* monoclinic BaCaCu$_{4}$O$_{6}$ (P2$_{1}$/m, No. 11): BEEF-vdW ΔE$_{f}$ -1.38 eV/atom
* Cu2SnBi (P3m1): PET-OMat-S (machine-learned potential) ΔE$_{f}$ 0.07 eV/atom
* rhombohedral Ba$_{2}$TiBiSe$_{6}$ (R$\bar{3}$, No. 148): PBEsol ΔE$_{f}$ -1.14 eV/atom
* Sr2MgPb3 (Cm): r2SCAN ΔE$_{f}$ -0.52 eV/atom